a Wulff-shaped particle of rock salt (Fm-3m) ZnO (Δμ(H2O) of -1.5 eV w.r.t. an isolated water molecule at 0 K, bulk and surface contributions only) was studied in LDA on r2SCAN+rVV10 geometries (remark: the same calculation in r2SCAN+rVV10 missed its lab check; rough under about 2 nm), where its equivalent sphere diameter below which it is more stable than the wurtzite (P63mc) phase (at that phase's density) equals 0.73 nm.